First-principles data

Q: What does GGA-PBEsol give for ZrSiC2 [R3m, rhombohedral] ([0001] axis strained uniaxially by +0.8%)?
A: The lowest optical phonon frequency at Γ (imaginary shown as negative) is 128.5 1/cm.

Q: What does r²SCAN give for ordered Sc0.5Al0.5N [R-3m, rhombohedral]?
A: The lowest optical phonon frequency at Γ (imaginary shown as negative) is 171.5 1/cm.

Q: What does CHGNet 0.3.0 (machine-learned potential) give for Al2NP [R3m, rhombohedral] ((0001)-plane biaxial strain: +0.75%) (remark: doubtful: it relaxed to a cell whose proportions differ from the given one's by over 8%)?
A: The lowest optical phonon frequency at Γ (imaginary shown as negative) is 113.4 1/cm.

Task: estimate the MACE-MPA-0 (machine-learned potential) result for zinc-blende HgSe [F-43m, cubic] ((111)-plane biaxial strain: -2.4%).
Answer: lowest optical phonon frequency at Γ (imaginary shown as negative) 110.7 1/cm

Q: What does GFN1-xTB (tight binding) give for zinc-blende GaP [F-43m] (+3% shear strain between [110] and [001])?
A: The lowest optical phonon frequency at Γ (imaginary shown as negative) is 291.9 1/cm.

Q: What does PBE+D3(BJ) give for brucite MgH2O2?
A: The lowest optical phonon frequency at Γ (imaginary shown as negative) is 284.3 1/cm.

Q: What does GGA-PBE give for Sn3Ge13 [P3m1]?
A: The lowest optical phonon frequency at Γ (imaginary shown as negative) is 26.72 1/cm.

Q: What does PET-OMat-S (machine-learned potential) give for Al6N5Sb [Cm, monoclinic]?
A: The lowest optical phonon frequency at Γ (imaginary shown as negative) is 81.07 1/cm.

Q: What does MACE-MPA-0 (machine-learned potential) give for Ga2AlSbAs2 [P3m1, trigonal]?
A: The lowest optical phonon frequency at Γ (imaginary shown as negative) is 48.17 1/cm.

Q: What does GGA-PBE give for ordered Sn0.5Si0.5C [P3m1, trigonal]?
A: The lowest optical phonon frequency at Γ (imaginary shown as negative) is 82.64 1/cm.

Task: estimate the rigid-ion Morse (force field) result for Ca3ZnO4 (calcium zinc oxide) [Imm2, orthorhombic] (remark: doubtful: it relaxed to a cell whose proportions differ from the given one's by over 8%).
Answer: lowest optical phonon frequency at Γ (imaginary shown as negative) -98.96 1/cm

Q: What does GGA-PBEsol give for ordered GaAs0.5Sb0.5 [P-4m2, tetragonal] (in the unit cell of In2AsSb)?
A: The lowest optical phonon frequency at Γ (imaginary shown as negative) is 68.78 1/cm.

Q: What does DFT-LDA give for CsICl2 [R-3m, rhombohedral]?
A: The lowest optical phonon frequency at Γ (imaginary shown as negative) is 53.69 1/cm, the average high-frequency dielectric constant is 3.888, the long-wavelength index of refraction (isotropic average) is 1.972 and the Δn (n_e − n_o) is 0.507.
Measurements on it find a refractive index of 2.15 (at 589 nm, along c).

Q: What does GGA-PBE give for ordered Sn0.5Si0.5O2 [Cmmm, orthorhombic] ([100] axis strained uniaxially by -1%)?
A: The lowest optical phonon frequency at Γ (imaginary shown as negative) is 136.8 1/cm and the average high-frequency dielectric constant is 4.134.

Q: What does GGA-PBEsol give for Bi2O2Se [I4/mmm, tetragonal] ([001] axis strained uniaxially by -0.75%)?
A: The lowest optical phonon frequency at Γ (imaginary shown as negative) is 57.99 1/cm.

Task: estimate the PET-OMat-S (machine-learned potential) result for SnSi5 (tin silicide) [I-4m2, tetragonal].
Answer: lowest optical phonon frequency at Γ (imaginary shown as negative) 87.33 1/cm

Task: estimate the GGA-PBEsol result for Sc5InN6 [C2/m].
Answer: lowest optical phonon frequency at Γ (imaginary shown as negative) 126.5 1/cm

Q: What does r2SCAN+rVV10 give for ordered MoSe0.5Te1.5 [P3m1, trigonal]?
A: The lowest optical phonon frequency at Γ (imaginary shown as negative) is 24.00 1/cm.

Q: What does r²SCAN give for NbMo intermetallic [Cmmm, orthorhombic] ((100)-plane biaxial strain: -1.5%) (remark: doubtful: differences from other cells or methods may come from unequal k-meshes, smearings or other settings)?
A: The lowest optical phonon frequency at Γ (imaginary shown as negative) is 197.4 1/cm.

Q: What does PET-MAD-S 1.6 (machine-learned potential) give for Ba2SrPbO (barium strontium lead oxide) [P4/mmm, tetragonal] ((001)-plane biaxial strain: +2.4%)?
A: The lowest optical phonon frequency at Γ (imaginary shown as negative) is 45.32 1/cm.

Task: estimate the PET-MAD-S 1.6 (machine-learned potential) result for GaAlPBi [Pmm2].
Answer: lowest optical phonon frequency at Γ (imaginary shown as negative) 69.26 1/cm

Q: What does r²SCAN give for ZrN [P63/mmc] (-0.5% biaxial strain in the (11-20) plane)?
A: The lowest optical phonon frequency at Γ (imaginary shown as negative) is 180.1 1/cm.

Task: estimate the GGA-PBE result for SrGeO3 [R32, rhombohedral] (under 20 GPa).
Answer: lowest optical phonon frequency at Γ (imaginary shown as negative) -50.73 1/cm

Q: What does MACE-MPA-0 (machine-learned potential) give for Hf3V3C4 (hafnium vanadium carbide) [P3m1, trigonal]?
A: The lowest optical phonon frequency at Γ (imaginary shown as negative) is -51.86 1/cm.

Task: estimate the MACE-MPA-0+D3(BJ) (machine-learned potential) result for NaTaSe3 [R3c].
Answer: lowest optical phonon frequency at Γ (imaginary shown as negative) -34.07 1/cm

Task: estimate the SevenNet-l3i5 (machine-learned potential) result for BaPbHf2O6 (barium lead hafnium oxide) [Pmm2, orthorhombic].
Answer: lowest optical phonon frequency at Γ (imaginary shown as negative) 34.37 1/cm

Q: What does PBE+D3 give for LiCaGaAs2 (lithium calcium gallium arsenide) [P3m1, trigonal]?
A: The lowest optical phonon frequency at Γ (imaginary shown as negative) is 80.09 1/cm.

Task: estimate the PET-OMat-S (machine-learned potential) result for Pt2Cu3Al5 intermetallic [P4/mmm, tetragonal].
Answer: lowest optical phonon frequency at Γ (imaginary shown as negative) 53.33 1/cm

Q: What does PBE+D3(BJ) give for Hf2ZrS6 (hafnium zirconium sulfide) [C2/m, monoclinic] ((001)-plane biaxial strain: -4.5%)?
A: The lowest optical phonon frequency at Γ (imaginary shown as negative) is 54.51 1/cm.

Q: What does GGA-PBEsol give for LiInO2 (lithium indium oxide) [I41/amd, tetragonal] ((001)-plane biaxial strain: -1.2%)?
A: The lowest optical phonon frequency at Γ (imaginary shown as negative) is 119.0 1/cm.

Q: What does GGA-PBEsol give for half-Heusler TiNiSi?
A: The lowest optical phonon frequency at Γ (imaginary shown as negative) is 306.4 1/cm and the Δn (n_e − n_o) is 0.000.

Task: estimate the SevenNet-l3i5 (machine-learned potential) result for GeSc2Se2Te2 [I-4m2, tetragonal].
Answer: lowest optical phonon frequency at Γ (imaginary shown as negative) -26.31 1/cm